First-principles data

1. HfO2(-111) (monoclinic), bare slab with 3.1 HCl per nm² added, recoil ejection of HfCl from the surface, kick along the outward normal to the group HfCl as a whole, which has 5 Hf-O bonds to the surface and whose Hf lies 2.47 Å below the highest atom, 1.31 nm² cell at 0 K, one trajectory after a recoil of 25.35 eV, the departing fragment being the kicked atoms with any ligands that hung on them, less any that have broken away: r²SCAN molecular dynamics rise of the leaving fragment at t = 277.3 fs 6.51 angstrom, rise of the leaving fragment at t = 317.8 fs 7.01 angstrom
2. a-InGaZnO4 dosed with 12.0 HCl per nm², starting from the bare surface, recoil ejection of Ga(OH2) from the surface, kick along the outward normal to the group Ga(OH2) as a whole, which has 4 Ga-O bonds to the surface and whose Ga lies 6.90 Å below the highest atom, 1.16 nm² cell at 0 K, one trajectory after a recoil of 20.41 eV, the departing fragment being the kicked atoms with any ligands that hung on them, less any that have broken away: r²SCAN molecular dynamics (remark: may be off, as the trajectory didn't conserve energy well; a learned potential made the glass) rise of the leaving fragment at t = 78.57 fs 3.53 angstrom, rise of the leaving fragment at t = 95.56 fs 4.01 angstrom, rise of the leaving fragment at t = 122.76 fs 4.50 angstrom, rise of the leaving fragment at t = 147.21 fs 5.01 angstrom, rise of the leaving fragment at t = 165.12 fs 5.53 angstrom, rise of the leaving fragment at t = 180.3 fs 6.00 angstrom